formula  case  method  remark  activation energy Ea (reference: reactants adsorbed separately) [eV]
the reaction Ru(MeCp)2* + H* → Ru(MeCp)* + MeCpH* on Ru(0001)  MeCpH: 1-methylcyclopentadiene  RPBE//rev-vdW-DF2  the path may rise further; only an estimate, as no saddle converged  1.74
elementary step CH₂CH(C)O* + O* → CHCH(C)O* + OH* on Mo(111)  -  optB88-vdW//rev-vdW-DF2  the same calculation in rev-vdW-DF2 missed its lab check  1.58
reaction Rh(cod)(Cp)* + O* → Rh(cod)* + cyclo[CH(O)CHCHCHCH]* on Rh(111) precovered with 7.6 O per nm²  1.57 nm² cell, cod: 1,5-cyclooctadiene  r²SCAN+rVV10//rev-vdW-DF2  the same calculation in rev-vdW-DF2 missed its lab check on clean surfaces' barriers; the layer rearranges into a higher form than its reference, and a lower one may exist; the barrier may be too high, as the path starts above the reactants' lowest state; the search may have missed a lower arrangement of the layer; the barrier may be too low, as DFT didn't follow the whole path; the path may rise further; only an estimate, as no saddle converged; the slab's lower magnetic state isn't used  1.63